First-principles data

[DFT (PBEsol)] SrBi2ZrO6 in R3, antimony at the bismuth position (site 2 of 2), 1 in 8: substitutional energy = 0.00 eV
[r2SCAN meta-GGA] Zr3S2 in Fmmm: volume = 19.5 Å^3/atom
[HSE06 hybrid DFT] ordered Sr0.25Ca0.75Cu in P3m1, tantalum at the calcium position (site 3 of 3), 1 in 12 (remark: doubtful): substitutional energy = 3.33 eV
[r2SCAN meta-GGA] Ca2Ni3ZnSi4 in C222: lattice constant a = 5.625 Å, unit-cell edge length b = 5.643 Å, c-axis lattice parameter = 9.726 Å
[DFT (PBEsol)] ordered Ba0.5Sr0.25Ca0.25 in R3m: E_f = 0.03 eV atom⁻¹
[r2SCAN meta-GGA] ordered Hg0.5Zn0.5Se0.25Te0.75 in P3m1, (11-20)-oriented surface, 6.6 Å film: mean nearest-neighbor separation = 2.614 Å, geometric slab thickness excluding atomic radii = 5.059 Å, min. internuclear distance = 2.575 Å
[r²SCAN+rVV10] kagome-staircase nickel orthovanadate, iridium at the vanadium position, 1 in 4: total spin moment ms of the cell = 12 μ_B, maximum local spin moment = 1.627 μ_B
[r²SCAN-L] CrPt7 in Fm-3m: density of states N(E) averaged over approximately EF ± 0.4 eV = 1.304 states/eV per atom, spin polarization near EF = 23.90 %, maximum local spin moment = 3.263 μ_B
[DFT (PBEsol)] Sc2Cr2CSi2 in C2/m, (100)-oriented surface, 8.5 Å film: mean nearest-neighbor separation = 2.137 Å, geometric slab thickness excluding atomic radii = 7.610 Å, min. internuclear distance = 1.824 Å
[rSCAN] Mg2SbPO6 in Cmcm (remark: doubtful: it includes the strain energy of another functional's geometry): E_f = -2.59 eV atom⁻¹
[HSE06 hybrid DFT] AgCuIn2S4 in I-42m, (100)-oriented surface, 5.6 Å film: calculated lowest direct band-gap energy E_dir = 2.565 eV
[AM05] SrCuP in P-6m2: density of states N(E) averaged over approximately EF ± 0.4 eV = 0.252 states/eV per atom
[mBEEF] ordered Mg1.5Zn0.5IrSi in P3m1, cadmium at the magnesium position (next to 4 Ir, 4 Mg and 3 Si), 1 in 12 (remark: doubtful: it includes the strain energy of another functional's geometry): substitutional energy = 0.58 eV
[DFT (PBEsol)] MgLa2P2, film with its surfaces parallel to the (100) planes, about 12 Å thick (on the ordered crystal's own axes), with Y for the outermost La: density of states N(E) averaged over approximately EF ± 0.2 eV = 0.542 states/eV per atom
[r²SCAN+D3(BJ)] Y8Bi3SbTe4 in R-3m, Se substituting for Te (site 1 of 2), 1 in 8: density of states N(E) averaged over approximately EF ± 0.4 eV = 0.399 states/eV per atom
[HSE12+SOC] ordered In0.5Ga0.5As0.5Sb0.5 in P2221, (110)-oriented surface, 13.0 Å film: calculated lowest direct band-gap energy E_dir = 1.219 eV
[HSE06 hybrid DFT] Zr2CoNiSb2 in I-42d, (110)-oriented surface, 4.3 Å film: work function φ = 3.81 eV
[PET-MAD-S 1.6 (machine-learned potential)] Hf2GaN in R3m: E_f = -1.20 eV atom⁻¹
[DFT (PBEsol)] ordered Hf0.75Zr0.25N in P63/mmc, bismuth at the hafnium position (site 1 of 2), 16.7% Bi: density of states N(E) averaged over approximately EF ± 0.4 eV = 0.215 states/eV per atom
[r2SCAN meta-GGA] Sc3VRu4 in P4/mmm, Zr substituting for Sc (14-fold site), 1 in 12 (remark: doubtful): density of states N(E) averaged over approximately EF ± 0.4 eV = 0.505 states/eV per atom
[DFT (PBEsol)] PdSe2 (palladium diselenide) in Pa-3, calcium at the palladium position, 1 in 8 (remark: doubtful): substitutional energy = -1.85 eV
[SevenNet-l3i5 (machine-learned potential)] CrAl4 in I4/m (remark: doubtful: it relaxed to a cell whose proportions differ from the given one's by over 8%; without LO-TO splitting): top zone-centre optical mode = 349 cm^-1
[r2SCAN meta-GGA] RuIrO4 in I41md, (110)-oriented surface, 6.7 Å film: density of states N(E) averaged over approximately EF ± 0.2 eV = 0.751 states/eV per atom
[DFT (PBEsol)] BaPdIn in P-62m: E_f = -0.58 eV atom⁻¹